Formula, Space group, Theory, Result
NaTl2NpCl6, C2/m, r2SCAN+U, formation energy -1.9 eV/atom
Sr2MnGaTe5, Cmc21, r2SCAN+rVV10, volume 32 Å³/atom